Calculated properties

Formula; Symmetry; Method; Result
Ti3MnNi2Al3; P-62m, no. 189; r2SCAN; "nearest neighbours (Ti–Mn) 2.40 Å; nearest neighbours (Ti–Ni) 2.62 Å; nearest neighbours (Ni–Al) 2.64 Å"
RbLiIn2I8; P-3, no. 147; r2SCAN+rVV10; "nearest neighbours (In–I) 2.73 Å; nearest neighbours (Li–I) 2.96 Å; nearest neighbours (Rb–I) 4.19 Å"
Ba8PtO2; C2/m, no. 12; r2SCAN+rVV10; "nearest neighbours (Ba–O) 2.42 Å; nearest neighbours (Ba–Pt) 3.09 Å"
Mo2FePt; P4/mmm, no. 123; r2SCAN; "nearest neighbours (Mo–Fe) 2.62 Å; nearest neighbours (Pt–Pt) 2.72 Å"
Pd5CuZn4; P4/mmm, no. 123; r2SCAN; "nearest neighbours (Pd–Zn) 2.59 Å; nearest neighbours (Pd–Cu) 2.61 Å"
TlPb2YBr8; P2/m, no. 10; r2SCAN+rVV10; "nearest neighbours (Y–Br) 2.79 Å; nearest neighbours (Pb–Br) 2.94 Å; nearest neighbours (Tl–Br) 3.19 Å"
Au5Zn4Sn; P4/mmm, no. 123; r2SCAN; "nearest neighbours (Au–Zn) 2.73 Å; nearest neighbours (Au–Sn) 3.08 Å"
Y2Sc3Ga4; P21/c, no. 14; r2SCAN; "nearest neighbours (Ga–Ga) 2.57 Å; nearest neighbours (Sc–Ga) 2.79 Å; nearest neighbours (Y–Ga) 2.99 Å"
HoSCl; Pmmn, no. 59; r2SCAN+rVV10; "nearest neighbours (Ho–Cl) 2.64 Å; nearest neighbours (Ho–S) 2.69 Å"
La2CoRuAl6; Fm-3m; r2SCAN; "nearest neighbours (Co–Al) 2.26 Å; nearest neighbours (Ru–Al) 2.38 Å; nearest neighbours (La–Al) 3.28 Å"
C20H14Br4N6O6; P-1; r2SCAN+rVV10; "nearest neighbours (H–O) 0.96 Å; nearest neighbours (C–H) 1.08 Å; nearest neighbours (C–O) 1.22 Å; nearest neighbours (N–N) 1.31 Å; nearest neighbours (C–N) 1.33 Å; nearest neighbours (C–C) 1.39 Å"
Ti2FeCoSb2; R3m, no. 160; r2SCAN; "nearest neighbours (Co–Sb) 2.54 Å; nearest neighbours (Ti–Co) 2.55 Å; nearest neighbours (Ti–Fe) 2.56 Å"
BaPd5Sb2; Immm, no. 71; r2SCAN; "nearest neighbours (Pd–Sb) 2.57 Å; nearest neighbours (Ba–Pd) 3.47 Å"
MgInIO6; P-31c; r2SCAN; "nearest neighbours (I–O) 1.89 Å; nearest neighbours (In–O) 2.16 Å; nearest neighbours (Mg–O) 2.18 Å"
CaPtCuSi2; I-4m2, no. 119; r2SCAN; "nearest neighbours (Si–Si) 2.39 Å; nearest neighbours (Cu–Si) 2.42 Å; nearest neighbours (Pt–Si) 2.42 Å; nearest neighbours (Ca–Si) 3.15 Å"
Ba3YMg4; P4/mmm; r2SCAN; "nearest neighbours (Mg–Mg) 3.29 Å; nearest neighbours (Y–Mg) 3.36 Å; nearest neighbours (Ba–Mg) 3.74 Å"
NiAuGa4; P4/mmm; r2SCAN; "nearest neighbours (Ni–Ga) 2.42 Å; nearest neighbours (Au–Ga) 2.66 Å"
KBaNpO4; I4mm, no. 107; r2SCAN+U; "nearest neighbours (Np–O) 2.00 Å; nearest neighbours (Ba–O) 2.60 Å; nearest neighbours (K–O) 2.65 Å"
CuInGa; F-43m, no. 216; r2SCAN; "nearest neighbours (Cu–Ga) 2.62 Å; nearest neighbours (Cu–In) 2.62 Å"
MgNi3Si2; P63/mmc, no. 194; r2SCAN; "nearest neighbours (Ni–Si) 2.28 Å; nearest neighbours (Mg–Ni) 2.68 Å"
ScZr2Mn; I4/mmm; r2SCAN; "nearest neighbours (Sc–Mn) 3.10 Å; nearest neighbours (Zr–Zr) 3.10 Å"
Yb5Pb3; P63/mcm, no. 193; r2SCAN; nearest neighbours (Yb–Pb) 3.11 Å
C6H4F2; P21/c, no. 14; r2SCAN+rVV10; "nearest neighbours (C–H) 1.08 Å; nearest neighbours (C–F) 1.35 Å"
CsMn2SbCl8; R32; r2SCAN+U+rVV10; "nearest neighbours (Mn–Cl) 2.28 Å; nearest neighbours (Sb–Cl) 2.68 Å; nearest neighbours (Cs–Cl) 3.67 Å"
Na2CaUF8; I-4m2, no. 119; r2SCAN+U; "nearest neighbours (U–F) 2.29 Å; nearest neighbours (Ca–F) 2.36 Å; nearest neighbours (Na–F) 2.41 Å"
Y3Cr8Al28; C2/m, no. 12; r2SCAN; "nearest neighbours (Cr–Al) 2.58 Å; nearest neighbours (Al–Al) 2.60 Å; nearest neighbours (Y–Al) 3.14 Å"
YAcFe2O6; Cm, no. 8; r2SCAN+U; "nearest neighbours (Fe–O) 1.99 Å; nearest neighbours (Y–O) 2.28 Å; nearest neighbours (Ac–O) 2.44 Å"
BaSrAg2; Fm-3m; r2SCAN; "nearest neighbours (Ba–Ag) 3.46 Å; nearest neighbours (Sr–Ag) 3.46 Å"
CuZn3; Cmcm; r2SCAN; "nearest neighbours (Cu–Zn) 2.60 Å; nearest neighbours (Zn–Zn) 2.61 Å"
Ru3Ir; Pmmn, no. 59; r2SCAN; "nearest neighbours (Ru–Ru) 2.65 Å; nearest neighbours (Ru–Ir) 2.66 Å"
TlAgMgF6; P42nm, no. 102; r2SCAN; "nearest neighbours (Mg–F) 1.99 Å; nearest neighbours (Tl–F) 2.17 Å; nearest neighbours (Ag–F) 2.34 Å"
Ba8AsN2; C2/m, no. 12; r2SCAN+rVV10; "nearest neighbours (Ba–N) 2.44 Å; nearest neighbours (Ba–As) 3.20 Å"